Computed values

When HfZrTiGeO8 (space group I-4) is calculated with DFT-LDA (remark: doubtful: the cell and its end members may not have kept one structure), the excess enthalpy over a mechanical mixture of I-4 HfZrTi2O8 and I-4 HfZrGe2O8 is -10.04 meV atom⁻¹.